Sr-Ni compound Sr2Ni3 (space group P-3m1, #164), (10-10) surface, 10.5 Å film
functional: vdW-DF-cx
near-Fermi-level density of states (DOS, window half-width ≈ 0.2 eV): 1.225 states/eV per atom

PtAuAgZn (space group P4mm)
functional: DFT-HSE06
near-Fermi-level density of states (DOS, window half-width ≈ 0.2 eV): 0.226 states/eV per atom
Fermi-surface average of vF: 11.31 10⁵ m/s

Rh-Cu compound Rh5Cu (space group P4/mmm, #123), (101) surface, 10.4 Å film
functional: WC
near-Fermi-level density of states (DOS, window half-width ≈ 0.2 eV): 1.478 states/eV per atom

Ag-Cu compound AgCu3 (space group P4/nmm, #129), (100) surface, 4.1 Å film
functional: DFT-r2SCAN
near-Fermi-level density of states (DOS, window half-width ≈ 0.2 eV): 0.297 states/eV per atom

In4SbTe3 (space group I4/mmm), (100) surface, 6.1 Å film
functional: SOGGA
near-Fermi-level density of states (DOS, window half-width ≈ 0.2 eV): 0.293 states/eV per atom

Co-Pd compound Co2Pd (space group P-62m, #189), (10-10) surface, 3.9 Å film
functional: DFT-HSE06
remark: doubtful: the cells may be in different spin or electronic states, so their differences needn't come from the stated change
near-Fermi-level density of states (DOS, window half-width ≈ 0.2 eV): 0.289 states/eV per atom
spin polarization near the Fermi level: -21.66 %
largest on-site spin moment: 2.255 Bohr magnetons

V-Mo-Mn compound V5MoMn4 (space group P4/mmm, #123), (101) surface, 5.6 Å film
functional: DFT-PBEsol
near-Fermi-level density of states (DOS, window half-width ≈ 0.2 eV): 1.016 states/eV per atom

Ru-Co-Ni compound Ru2CoNi3 (space group P3m1, #156), (11-20) surface, 5.2 Å film
functional: DFT-r2SCAN
near-Fermi-level density of states (DOS, window half-width ≈ 0.2 eV): 1.202 states/eV per atom
spin polarization near the Fermi level: -30.82 %
largest on-site spin moment: 2.075 Bohr magnetons

AgIn5Sb (silver indium antimonide) (space group I4mm, #107), (100) surface, 6.6 Å film
functional: DFT (LDA)
remark: doubtful: the cells may differ in a second way, such as a distortion that only some of them made, so their differences needn't come from the stated change
near-Fermi-level density of states (DOS, window half-width ≈ 0.2 eV): 0.332 states/eV per atom

La-Pd-Ga compound LaPd2Ga2 (space group P4/nmm, #129), (100) surface, 6.6 Å film
functional: DFT-PBEsol
near-Fermi-level density of states (DOS, window half-width ≈ 0.2 eV): 0.625 states/eV per atom

Ag-Zn compound Ag4Zn5, film, in (100) orientation,, about 8 Å thick ({110} on the underlying cubic axes), with Au for the outermost Ag
functional: optPBE-vdW
near-Fermi-level density of states (DOS, window half-width ≈ 0.2 eV): 0.350 states/eV per atom

Ba-Pd-Sn compound BaPdSn (space group P213, #198), (110) surface, 10.0 Å film
functional: DFT-r2SCAN
near-Fermi-level density of states (DOS, window half-width ≈ 0.2 eV): 0.431 states/eV per atom

Co2NiSi3 (cobalt nickel silicide), film, in (11-20) orientation,, about 8 Å thick ({110} on the underlying cubic axes), with Ir for the outermost Co
functional: DFT (LDA)
near-Fermi-level density of states (DOS, window half-width ≈ 0.2 eV): 0.510 states/eV per atom

Pt-Cu-Sn compound Pt4Cu3Sn (space group I4/mmm, #139), (100) surface, 4.0 Å film
functional: DFT-HSE06
near-Fermi-level density of states (DOS, window half-width ≈ 0.2 eV): 0.278 states/eV per atom

LaPdGeP (space group P4/nmm, #129), (100) surface, 8.3 Å film
functional: r2SCAN+SOC
near-Fermi-level density of states (DOS, window half-width ≈ 0.2 eV): 0.424 states/eV per atom

Hf2N (hafnium nitride) (space group Pnnm, #58)
functional: r2SCAN+D3(BJ)+SOC
near-Fermi-level density of states (DOS, window half-width ≈ 0.2 eV): 0.390 states/eV per atom

TaPd3 (space group Pmmn), (001) surface, 14.5 Å film
functional: DFT-r2SCAN
near-Fermi-level density of states (DOS, window half-width ≈ 0.2 eV): 0.499 states/eV per atom

Hf-Au-Ga compound HfAu4Ga, film, in (100) orientation,, about 7 Å thick ({110} on the underlying tetragonal axes), with Ni for the outermost Au
functional: DFT (LDA)
remark: doubtful
near-Fermi-level density of states (DOS, window half-width ≈ 0.2 eV): 0.691 states/eV per atom

Mg-Rh-In compound MgRh3In2 (space group P4/mmm, #123), (110) surface, 4.5 Å film
functional: DFT-PBEsol
near-Fermi-level density of states (DOS, window half-width ≈ 0.2 eV): 0.918 states/eV per atom

W-Mo compound WMo (space group Fd-3m, #227), (111) surface, 3.6 Å film
functional: DFT-r2SCAN
near-Fermi-level density of states (DOS, window half-width ≈ 0.2 eV): 1.934 states/eV per atom

Ti2SnN (titanium tin nitride) (space group R3m, #160), (11-20) surface, 7.7 Å film
functional: DFT-r2SCAN
near-Fermi-level density of states (DOS, window half-width ≈ 0.2 eV): 0.579 states/eV per atom

Zr2Ti2C3 (zirconium titanium carbide) (space group C2/m, #12), (010) surface, 8.1 Å film
functional: DFT-r2SCAN
near-Fermi-level density of states (DOS, window half-width ≈ 0.2 eV): 0.640 states/eV per atom

Sc2O (scandium oxide) (space group I41/amd, #141), (001) surface, 12.0 Å film
functional: DFT-r2SCAN
near-Fermi-level density of states (DOS, window half-width ≈ 0.2 eV): 0.714 states/eV per atom

LaAuGaAl2 (space group Imm2), (100) surface, 6.5 Å film
functional: DFT (LDA)
remark: doubtful
near-Fermi-level density of states (DOS, window half-width ≈ 0.2 eV): 0.534 states/eV per atom